crystal, system, functional, remark, quadrupole interaction constant C_Q of the ⁷¹Ga nucleus [MHz]
amorphous InGaZnO4 cooled from the melt at 3 K/ps, "Ga atom (bonded to 5 O; 4.00 Å from the defect) at interstitial H (charge -1; as a hydroxyl; nearest metals Ga at 2.4 Å, Ga at 2.4 Å, In at 2.6 Å, In at 2.7 Å and In at 2.9 Å)", LAK on r2SCAN geometries, "such values missed their lab check; a learned potential made the glass; metals trap two of the electrons, and in HSE06 such forms are almost never as stable as charge +1", -19.6